Simulation summary

With two-component LDA, we obtain for L12 ScGa3 (space group Pm-3m) a bulk positron lifetime of 152 ps.